Simulation summary

According to HSE12s, AuCu<sub>3</sub> in Pmm2, No. 25 (fixed AuAg<sub>3</sub> cell) has a calculated bandgap energy of 0.00 eV. In experiments on unstrained AuCu3 (phase not stated), the band gap is 0 eV (metallic, no gap).

At the PET-OMAD-S (machine-learned potential) level, SrPdP in P6<sub>3</sub>/mmc, No. 194 shows a K<sub>0</sub> of 77 GPa.

According to r2SCAN, CsRb3Se2 in P-4m2 has a cell parameter a of 5.771 Å, a unit-cell parameter c of 8.160 Å, a theoretical density of 3.344 g/cc and a nearest-neighbor distance averaged over all atoms of 3.522 Å.

According to MS0, ordered Cs<sub>0.5</sub>Rb<sub>0.5</sub>CaBi in P4mm, No. 99 (remark: doubtful) has a hole effective mass (harmonic mean over directions) of 2.110 mₑ.

At the r2SCAN level, B<sub>7</sub>N<sub>5</sub>As<sub>2</sub> in I-4m2, No. 119 shows a theoretical density of 4.476 g/cc, a nearest-neighbor distance averaged over all atoms of 1.685 Å, a cell parameter a of 2.802 Å, a unit-cell parameter c of 27.94 Å and a mean distance d<sub>avg</sub> of the 4 nearest atoms from the As site of 1.944 Å.

At the MACE-MPA-0 (machine-learned potential) level, Cu3InSb in P-6m2 shows a frequency of the lowest Γ-point optical mode (negative values denote imaginary frequencies) of -33.63 cm⁻¹.

According to LDA, orthorhombic platinum silicide (uniaxial strain ∥ [001]: +2%) has a density of states within about 0.2 eV of the Fermi energy of 0.247 states/eV per atom, an E(ε) − E(0) of 3.862 meV/atom and a uniaxial stress (tension positive) of 4.029 GPa.

At the PBEsol level, BaHgS<sub>2</sub> in R-3m, No. 166 (remark: without LO-TO splitting) shows a highest phonon wavenumber at q = 0 (without LO–TO splitting) of 370 cm⁻¹.

According to PBEsol, Rb2TeO2F4 in C2/m has an arithmetic mean of the Voigt and Reuss shear moduli of 9.95 GPa, a Young's modulus (Voigt–Reuss–Hill average) of 26.03 GPa, a Poisson's ratio (Voigt–Reuss–Hill average) of 0.308, a longitudinal sound speed in the polycrystalline material of 2.857 km s⁻¹, an aggregate shear-wave velocity V<sub>S</sub> of 1.504 km s⁻¹ and a θ<sub>D</sub> from the mean sound velocity of 194.6 K.

According to r²SCAN+SOC, BiMoN<sub>3</sub> in Cmcm, No. 63 (fixed YMoN<sub>3</sub> cell) has a calculated bandgap energy of 0.46 eV.

At the HSE06 level, ordered AgBr<sub>0.5</sub>Cl<sub>0.5</sub> in Cmmm, No. 65 shows a calculated bandgap energy of 2.49 eV.

According to optB88-vdW, TiIn in Pmma, No. 51 has a calculated bandgap energy of 0.00 eV.

According to Stillinger-Weber (force field), Hg2Zn3STe4 in R3m has a K<sub>0</sub> of 52 GPa.

At the PET-MAD-S 1.6 (machine-learned potential) level, CaAlF<sub>6</sub> in Fm-3m, No. 225 (uniaxial strain ∥ [111]: +1.5%) shows a mean atomic volume of 16.5 Å^3/atom.

According to r2SCAN, GaAl2P3 in P3m1 (at 4 GPa) has a mean atomic volume of 19.6 Å^3/atom.

At the PBEsol+D4 level, AlB<sub>4</sub>As<sub>5</sub> in R3m, No. 160 shows a formation energy from the elements of 0.02 eV per atom.